DFT results

Crystal; Symmetry; Case; Theory; Remark; Result
Ca₃MgO₄; Pmmm; Au-for-Mg substitution (AuMg), substitution level 1/4; r2SCAN+D3(BJ); -; "net spin moment of the cell 1 μB; largest spin moment on one atom 0.475 μB"
Nb₃Ru; P4/mmm; Sc-for-Nb substitution (ScNb) (next to 8 Nb), substitution level 1/24; r²SCAN; -; "lattice constant a 4.562 Å; lattice constant c 3.222 Å; mean distance from the doped site to its 8 nearest neighbours 2.833 Å; change in volume per atom 0.361 %"
NiGaAlO₄; Imma; Sn-for-Ga substitution (SnGa), substitution level 1/4; PBEsol; "not the ground state; doubtful: the moment doesn't fit the electron count, so bands are partly filled on this k-mesh"; "net spin moment of the cell 7.25 μB; largest spin moment on one atom 1.511 μB"
TiPt₂CuAl₂; P2/m; neutral Al vacancy (VAl) (next to 2 Al, 2 Cu, 4 Pt and 2 Ti), 36-atom supercell, referenced to the pure elements; r²SCAN; -; formation energy 2.18 eV
Mg₂Cd₂ZnS₅; Cm; -; PBEsol; -; formation energy -0.98 eV/atom
Se₄TeO; C2; -; HSE06; -; "reflectance at 589 nm 42.12 %; extinction coefficient at 589 nm 0.601; refractive index at 193 nm 1.271; extinction coefficient at 193 nm 1.410"
LaPdSi; I4₁md; Gd-for-La substitution (GdLa), 25% Gd doping; PBEsol; -; "lattice constant a 4.186 Å; lattice constant c 14.54 Å; mean distance from the doped site to its 12 nearest neighbours 3.182 Å; change in volume per atom -2.071 %"
LiRaAgAs₂; I4̄m2; -; PBEsol; -; "density of states within about 0.2 eV of the Fermi level 0.210 states/eV per atom; shear modulus (Hill average) 34.10 GPa; Young's modulus (Hill average) 84.59 GPa; elastic constant C11 106.0 GPa; elastic constant C12 25.27 GPa; elastic constant C13 37.81 GPa"
NpOS; P4/nmm; -; HSE06; -; net magnetic moment 1.00 μB/atom
Sc₂GeS; R3̄m; -; N12-SX; -; density of states within about 0.4 eV of the Fermi level 0.203 states/eV per atom
YZr5In6; Immm; (001) surface, 6.7 Å film; r2SCAN+D3(BJ)-ATM; -; work function 3.91 eV
Tl₂MnSnCl₆ (112̄0); R3̄; 14.8 Å thick film; PBEsol; not the ground state; electron affinity 3.77 eV
Pt6Pd2Cu; P-6m2; -; LDA (VWN); -; density of states within about 0.4 eV of the Fermi level 1.328 states/eV per atom
SnSe2; R-3m; sheet, 5 layers; HSE06+D3; -; cleavage energy 0.21 J/m2
Y₂MnS₄; Cmc2₁; neutral Y vacancy (VY) (7-fold site), supercell size: 28 atoms; HSE06; not the ground state; "calculated widest gap near the Fermi level 0.688 eV; calculated gap between filled and empty levels 0.039 eV; net spin moment of the cell 17 μB; largest spin moment on one atom 4.527 μB"
In3GaN2As2; Cm; (010) surface, 3.8 Å film; HISS; -; calculated band gap 2.79 eV